Calculated properties

crystal & case & theory & remark & barrier height measured from the adsorbed state [eV] & ETS − E_separated reactants [eV] & Eb,rev [eV] & overall energy barrier (largest energy rise from any state to any later state) [eV] \\
\hline
amorphous SiO2 with 1.4 free OH per nm² & ligand transfer O* + COCl2 → O-COCl* + Cl*, which hands Cl to a top Si atom (originally bonded to 4 O), lateral cell area of 1.45 nm² & r2SCAN+rVV10 & not checked against measurements; one patch of a glass that a learned potential made; the site is in a strained three-membered ring; the surface is metastable, as it has a lower form & 1.53 & 0.99 & 2.48 & 1.53 \\